First-principles data

- W$_{2}$S$_{3}$Se in R3m, no. 160: rVV10 volume 19.2 Å³ per atom
- MoF$_{6}$ in Im-3m, no. 229, at 6 gigapascals: MN15-L computed smallest direct gap 5.001 eV
- LaNi$_{2}$Ge in Cmcm, no. 63, biaxially strained by -1.6% in the (001) plane: HSE density of states within about 0.2 eV of the Fermi level 0.581 states/eV per atom
- Ag$_{3}$NbS$_{2}$Se$_{2}$ in Cmm2, no. 35: GGA-PBEsol energy of formation -0.44 eV per atom
- GeSeTe, two-dimensional crystal: r²SCAN density of states within about 0.2 eV of the Fermi level 0.525 states/eV per atom
- Ta$_{2}$Nb$_{4}$As$_{3}$P$_{3}$ in Cm, no. 8: WC (remark: doubtful: it includes the strain energy of another functional's geometry) energy of formation -0.85 eV per atom
- TaNb$_{2}$MoS$_{8}$ in Pmm2, no. 25, at 0.5 gigapascals: r2SCAN+D3(BJ) volume 18.9 Å³ per atom
- Zr3TiC2Sn2 in P3m1, +1.2% uniaxial strain along [11-20]: r²SCAN mean transverse strain -0.286 %
- Ag$_{2}$SiSe$_{2}$S in Cmc2$_{1}$, no. 36: vdW-DF2 volume 26.3 Å³ per atom
- Ca$_{3}$Mn$_{2}$CoRu$_{3}$Sb$_{6}$ in F222, no. 22: WC (remark: doubtful: it includes the strain energy of another functional's geometry) energy of formation -0.22 eV per atom
- MgSnP$_{2}$O$_{8}$ in C2/m, no. 12: r2SCAN-L volume 11.4 Å³ per atom
- InNbS$_{3}$ in P2$_{1}$/m, no. 11, lattice parameters set to AuNbS$_{3}$ values: r2SCAN+D3(BJ) mean distance to the nearest neighbour 2.526 Å, mean distance from the In site to its 2 nearest neighbours 2.665 Å
- CaPb$_{2}$Te$_{3}$ in C2/c, no. 15: HSE density 6.802 g/cm³, mean distance to the nearest neighbour 3.222 Å, lattice constant a 7.950 Å, lattice constant b 13.75 Å, lattice constant c 7.936 Å, β of the conventional cell 109.5 °
- AuPbSb in F-43m, on the lattice of AuSnSb: AM05 density of states within about 0.2 eV of the Fermi level 0.299 states/eV per atom, mean Fermi velocity 7.270 10⁵ m/s
- Li$_{6}$TaBiO$_{8}$ in Fmm2, no. 42, [010] axis strained uniaxially by -1%: GGA-PBEsol energy relative to the unstrained cell 0.427 meV/atom, uniaxial stress, positive in tension -1.406 GPa
- BiAlPAs in Pmm2, no. 25: r²SCAN volume 27.1 Å³ per atom
- TiMoReS6 in P3m1, at 1 GPa: r2SCAN+rVV10 volume 17.8 Å³ per atom
- Al$_{7}$NAs$_{6}$ in R3m, no. 160: r²SCAN hole mass (harmonic mean over directions) 0.316 m_e
- Ti$_{3}$Cu$_{4}$ in I4/mmm, no. 139, [001] axis strained uniaxially by -1.6%: r²SCAN lattice constant a 3.132 Å, lattice constant c 19.52 Å, density 6.899 g/cm³, mean distance to the nearest neighbour 2.577 Å, shortest distance from Cu to its first shell of neighbours 2.544 Å, longest distance from Cu to its first shell of neighbours 3.132 Å [experimental value: unstrained Ti3Cu4 (Ti3Cu4 type, I4/mmm): a = 3.12 Å]
- Sc$_{2}$FeRu$_{3}$C$_{2}$P$_{2}$ in Cm, no. 8, biaxially strained by +0.8% in the (100) plane: r²SCAN volume 13.3 Å³ per atom
- WC-type RuB, at 3 gigapascals: GGA-PBEsol volume 9.8 Å³ per atom
- Nb2In in Cmcm: MACE-MPA-0 (machine-learned potential) energy of formation 0.04 eV per atom
- YGa$_{3}$ in Pm-3m, no. 221: DFT-LDA energy of formation -0.59 eV per atom
- alpha-cristobalite GeO$_{2}$ in P4$_{1}$2$_{1}$2, no. 92: GGA-PBEsol (remark: doubtful) lattice constant c 7.185 Å [experimental value: a = 4.99, c = 7.06 Å (α-cristobalite type)]
- PbSnZnSe3 in I4mm, at 1 GPa: HSE computed band gap 0.00 eV
- Zr$_{4}$Nb$_{5}$ in P-3m1, no. 164: r²SCAN volume 20.1 Å³ per atom
- CaMgCo$_{4}$ in F-43m, no. 216: GGA-PBEsol volume 13.9 Å³ per atom
- Ti3TaAl2N2 in P-6m2: GGA-PBEsol computed band gap 0.00 eV
- Y3P2Bi in P-3m1: MVS density of states within about 0.4 eV of the Fermi level 0.191 states/eV per atom
- RbLuTe$_{2}$ in P6$_{3}$/mmc, no. 194: CAM-B3LYP+SOC (remark: without LO-TO splitting) top optical phonon 160 cm⁻¹
- Sn$_{2}$ZrS$_{4}$Te$_{2}$ in P-3m1, no. 164, [11-20] axis strained uniaxially by -1.5%: HSE computed band gap 0.00 eV
- MgCo$_{2}$ in Fd-3m, no. 227: GGA-PBEsol elastic constant C44 75.08 GPa, largest spin moment on one atom 1.553 μB, Poisson's ratio (Hill average) 0.300, longitudinal speed of sound in a polycrystal 6.020 km/s, transverse speed of sound in a polycrystal 3.216 km/s, elastic Debye temperature 457.1 K